Simulation summary

* SnGeSi₄ (space group P3m1, No. 156): PBEsol compression modulus 75 GPa
* NaAuTe (space group P6₃mc, No. 186): PET-MAD-S 1.6 (machine-learned potential) (remark: doubtful) compression modulus 35 GPa
* KNaSbH (space group P3m1, No. 156): vdW-DF2 compression modulus 13 GPa
* RbAuI₂ (space group P6₃/mmc, No. 194): PBEsol compression modulus 7 GPa
* CuHfN₂ (space group I4₁/amd, No. 141): PBEsol compression modulus 192 GPa
* ScAg₂Zn₃ (space group P6/mmm, No. 191): HSE06 compression modulus 90 GPa
* RbNa2P (space group Fm-3m): MACE-MPA-0+D3(BJ) (machine-learned potential) compression modulus 32 GPa
* Sc2AlTl (space group Fm-3m): HSE06 compression modulus 73 GPa